DFT results

Ge$_3$Sn (space group R3m, rhombohedral); DFT-PBEsol; volume: 26.0 Å³ per atom
TiTa (space group Cmmm); PET-OMAD-S (machine-learned potential); volume: 17.0 Å³ per atom